Cs₂HfS₃ in P2₁/m by DFT (PBEsol) -> bulk modulus B 34 GPa
zinc-blende indium phosphide(1 1 0), 14.5 Å thick layer by PBE+D4 (remark: doubtful: it includes the strain energy of another functional's geometry) -> specific surface energy 0.82 J/m2 [expt.: surface energy = 0.86 J/m² ((110) face, fracture surface energy)]
MoSeTe in Cm, sheet, 1 layer by PBE+D3(BJ) (remark: doubtful) -> IP 4.74 eV
rock-salt NaBr in Fm-3m, (110) surface, 4.2 Å film by DFT (PBE) -> IP 6.19 eV
SnGeS2Se2 in Pm, sheet, 2 layers by PBE+D3(BJ) (remark: doubtful) -> IP 5.64 eV
ordered Hf₀.₅Zr₀.₅S₂ in C2/m, 2D sheet, 3 layers thick by r2SCAN+D3(BJ) -> energy of cleavage 0.35 J/m2
Ga₃AlAs₃Sb in Pm, neutral antimony-on-gallium antisite defect (SbGa) (next to 4 As), 32-atom supercell by HSE03 -> computed HOMO-LUMO energy gap ΔE_HL 0.129 eV
ordered Ga₀.₈Al₀.₂P(1 0 0) in Imm2, 3.9 Å thick layer by PBE+D4 (remark: doubtful: it includes the strain energy of another functional's geometry) -> specific surface energy 0.90 J/m2
Si3CGe2 in P3m1 by DFT (PBE) -> N(E) within ~0.4 eV of E_F 0.129 states/eV per atom
GaAl₅AsP₅ in Pmm2 by PET-OMat-S (machine-learned potential) -> v_L (polycrystal) 7.037 km s⁻¹, polycrystalline shear wave velocity 4.035 km s⁻¹, θ_D from elastic constants 481.5 K
Au₂Ag in Immm, neutral gold vacancy defect (VAu), Ag-rich limit, 27-atom supercell by DFT (PBEsol) -> energy of formation 0.67 eV
SnSSe, 2D sheet by DFT (PBEsol) (remark: doubtful) -> IP 6.34 eV